HgZn2Se3 (space group Cc) by r²SCAN+rVV10 (remark: no self-trapped carrier was found) → EST (hole) 0.00 eV